formula, symmetry, case, functional, remark, result
Li2O, Fm-3m, "Ge substituting for O, 1 in 16", HSE06, "doubtful: the k-mesh, or the interpolation on it, may be too coarse", computed energy gap between occupied and unoccupied states 0.398 eV
trigonal AgF6KRu, "P312, No. 149", "Ag_i[0] defect, 27-atom cell", LC-ωPBE, -, computed energy gap between occupied and unoccupied states 0.000 eV; net spin magnetisation per cell 5 μ_B; maximum local spin moment 1.188 μ_B
monoclinic ordered GaP0.125As0.5Sb0.375, "Cm, No. 8", "Sb_Ga[0] defect (site 5 of 8), 32-atom cell", HSE06, -, computed energy gap between occupied and unoccupied states 0.162 eV; net spin magnetisation per cell 0.000 μ_B; maximum local spin moment 0.000 μ_B
rhombohedral ordered PbS0.25Se0.25Te0.5, "R-3m, No. 166", "V_Se[0] defect, 32-atom cell", MS-B86bl, -, computed energy gap between occupied and unoccupied states 0.077 eV
rhombohedral Cd3Hg2S7Zn2, "R3m, No. 160", "P_S defect (next to 3 Cd and 1 Hg), 14.3% P", HSE06, "doubtful: a missing or small moment may come from starting with too little spin, or none", computed energy gap between occupied and unoccupied states 0.000 eV; net spin magnetisation per cell 0.000 μ_B; maximum local spin moment 0.000 μ_B
monoclinic BaO8V3, "P21/m, No. 11", "Sr_Ba defect, 1 in 4", HSE06, -, computed energy gap between occupied and unoccupied states 2.783 eV; net spin magnetisation per cell 4 μ_B; maximum local spin moment 0.766 μ_B
monoclinic ordered In0.4Ga0.6As0.8Sb0.2, "Cm, No. 8", "V_Ga[0] defect (next to 2 As and 2 Sb), 30-atom cell", optB86b-vdW, -, computed energy gap between occupied and unoccupied states 0.000 eV
tetragonal Ga2S2Te, "I41md, No. 109", "Sb_Te defect, 1 in 8", LDA, -, computed energy gap between occupied and unoccupied states 0.557 eV
hexagonal AuRbTe, "P63/mmc, No. 194", "Ba_Rb defect, 1 in 8", PBEsol, -, computed energy gap between occupied and unoccupied states 0.000 eV
tetragonal Ag2BaSe4Si, "I-42m, No. 121", "Cd_Ag defect, 12.5% Cd", PBEsol, -, computed energy gap between occupied and unoccupied states 0.000 eV
cubic La2O7Zr2, "Fd-3m, No. 227", "Eu_La defect, 1 in 8", HSE06, -, computed energy gap between occupied and unoccupied states 3.160 eV; net spin magnetisation per cell 6 μ_B; maximum local spin moment 5.970 μ_B
Al2PAs, P3m1, "neutral As vacancy (site 4 of 4), 64-atom cell", r²SCAN, -, computed energy gap between occupied and unoccupied states 0.000 eV
rhombohedral C7Si4Ti3, "R3m, No. 160", "Ge_C defect (site 3 of 7), 14.3% Ge", HSE06, -, computed energy gap between occupied and unoccupied states 0.000 eV
α-Cu3O8V2, "P-1, No. 2", -, vdW-DF-cx, -, computed energy gap between occupied and unoccupied states 0.000 eV
trigonal Ge2SnTe3, "P3m1, No. 156", "Sb_Te defect (site 3 of 3), 16.7% Sb", HSE06, -, computed energy gap between occupied and unoccupied states 0.000 eV
sulphotsumoite (Bi3STe2), -, "Mg_Bi defect (next to 6 Te), 1 in 18", r²SCAN, -, computed energy gap between occupied and unoccupied states 0.000 eV